reaction Ru(dmbd)(CO)2* → Ru(CO)2* + dmbd* on Ru(10-11), dmbd: 2,3-dimethylbutadiene / optB88-vdW//rev-vdW-DF2 (remark: this method puts whole depositions too far uphill) / energy of reaction with all species adsorbed separately -0.36 eV
H scission step AlH2(N(CH3)2)* → AlH(N(CH3)2)* + H* on the (110) facet of Mo / optB88-vdW//rev-vdW-DF2 (remark: this method puts whole depositions too far uphill; a bond is so stretched that an adsorbate may be little more than its pieces) / energy of reaction with all species adsorbed separately -0.18 eV
BF3/O-terminated TiN(111), the O filling every site of the would-be next N layer, not dissociated, surface concentration 1.08E14 cm-2 / vdW-DF2 (remark: not checked against measurements; an idealized termination) / adsorption energy, defined as E(adsorbate/surface) − E(surface) − E(free adsorbate) -0.28 eV
dissociation step *Ni(CH2CHCH2)2 → *Ni(CH2CHCH2) + *CH2CHCH2 on the (111) facet of Ni / RPBE//rev-vdW-DF2 (remark: this method puts whole depositions too far uphill) / energy of reaction with all species adsorbed separately -0.51 eV
a-TiO2 (4.1 OH/nm²), tricarbonyl(trimethylenemethane)ruthenium adsorbed on a full inhibitor layer of acetic acid (bound by AcOH + OH* → C2H3O2* + H2O; 4.1 per nm²), less one molecule per cell,, slab cell with a surface area of 1.46 nm² / transition-state theory on optB88-vdW//r²SCAN+rVV10 (remark: not checked against measurements; one patch of a glass that a learned potential made; with estimated vibrations) / Arrhenius desorption activation energy of the intact molecule at 250 °C 0.86 eV / decadic logarithm of the molecular desorption rate constant in s⁻¹ at 150 °C 7.3 / decadic logarithm of the molecular desorption rate constant in s⁻¹ at 250 °C 9.2 / decadic logarithm of the molecular desorption rate constant in s⁻¹ at 350 °C 10.6
amorphous SiO2 with 4.1 OH per nm², Hf atom (in C3H9HfNO; bonded to O and N, and to 2 O of the surface) of the adsorbed product of the step (O)2Hf(NEtMe)2* + H2O → (O)2Hf(NEtMe)(OH)* + HNEtMe (earlier: Hf(NEtMe)4 binds at O-H and loses NEtMe as HNEtMe, then the grafted group loses NEtMe as HNEtMe to another O-H), coverage 0.69 per nm² / HSE06 ΔSCF on r²SCAN+rVV10 geometries (remark: its lab check passed, but had no case like this; one small patch, and a learned potential made the glass; the surface is metastable, as it has a lower form; its calibration, in a metal, may not carry over; the product may have lower forms; less sure for a transition metal in a compound) / Hf 4f7/2 binding energy (referenced to the vacuum level of the adsorbate-free surface, calibrated to one measured line) 22.12 eV
InGaZnO4 (amorphous, quench rate = 3 K/ps), Zn atom (neighbours O at 1.94, 1.94, 1.99 and 2.05 Å; H at 2.13 Å; nearest metal Zn at 2.81 Å; 2.13 Å from the defect) at interstitial H (charge 0; as H on metal; nearest metals Zn at 1.8 Å, Zn at 2.1 Å, In at 2.6 Å, Zn at 2.8 Å and In at 3.1 Å) / LAK on r²SCAN geometries (remark: a learned potential made the glass; the structure isn't a minimum in HSE06; this form is never the stable one in HSE06) / s-projected atomic spin population (PAW sphere) -0.006 electrons / p-electron spin moment of the atom within its PAW sphere -0.005 electrons / nd↑ − nd↓ in the atom's PAW sphere 0.018 electrons
aqueous cleavage of the Si-N bond of Si(NH2)3-NH2 (a cluster model of silicon nitride) by HO2⁻ (keeping its O-O bond), explicit solvation by 3 further H2O, 1 mol dm⁻³ etchant, by an associative mechanism / ωB97M-V/SMD//B3LYP-D4 (remark: this method missed its lab check; in ωB97M-V/SMD it lies below a neighboring minimum, so is no barrier from that side) / ΔG of TS2 vs. separated reactants (H transfer, 25 °C) 35.4 kJ/mol